In experiments on unstrained LiTaO3 (R3c), the smallest direct gap is 4.9 eV (298 K). We ran r2SCAN0 on LiNbO3-type LiTaO3 ((0001) biaxial strain, ε = +1.5%) and found that its calculated smallest direct gap is 6.326 eV.